The band of the rock of SiH3 bonded to Ge (2 modes per cell) at the reacting site after the step Si2H6(g) → SiH3* + SiH3* (at neighbouring atoms of two dimers in one row (bare Si and bare Ge)) on otherwise H-passivated Si(001)-(2×1) surface (cell area 2.4 nm²) was studied in DFT (PBEsol) (remark: the product may have lower forms), where its mean harmonic wavenumber weighted by IR intensity equals 476 cm⁻¹.

The band of the Si-O stretch of OH bonded to Si (mixed with the motion of the slab's own bonds; bend of OH bonded to Si; the higher in wavenumber of 2 such; one mode per cell) at the reacting site after the step O-H* + O-SiH3* → (O)2SiH2* + H2 (earlier: SiH3(NiPr2) binds at O-H and loses NiPr2 as HNiPr2) on amorphous SiO2 surface with 4.1 OH groups per nm² (cell area 1.5 nm²) was studied in rev-vdW-DF2 (remark: such values missed their lab check in r2SCAN+rVV10; one small patch, and a learned potential made the glass; the product may have lower forms), where its harmonic frequency ω equals 996 cm⁻¹.